First-principles data

Formula & Space group & Theory & Volume [A^3/atom] \\
\hline
PdMo$_{13}$S$_{26}$ & R3, no. 146 & HSE06+D3 & 16.9 \\
HfIn & Cmcm & PBEsol & 21.4 \\
MoC (molybdenum monocarbide) & Immm, no. 71 & PBEsol & 10.3 \\
ZnGe$_2$F$_6$ & Pmn2$_1$, no. 31 & r²SCAN+rVV10 & 14.2 \\
TiTaO$_3$F$_3$ & Pnma, no. 62 & r²SCAN+rVV10 & 14.3 \\
AgW$_4$N$_6$ & Pmm2, no. 25 & r²SCAN & 12.3 \\
Fe$_2$Mo$_3$O$_{12}$ (iron(III) molybdate) & R$\bar{3}$c, no. 167 & r²SCAN+U & 17.6 \\
KVF6 & R-3m & r²SCAN & 14.2 \\
AuIn$_{18}$Sb$_5$S$_{36}$ & Pm, no. 6 & HSEsol & 23.0 \\
Bi$_2$Mg$_9$O$_9$ & Cmme, no. 67 & r²SCAN & 12.9 \\
Si$_8$Sb$_3$As$_8$ & P$\bar{3}$, no. 147 & r²SCAN+D4 & 25.9 \\
W7Mo4Tc2Pb & P4/nmm & r²SCAN+rVV10 & 16.4 \\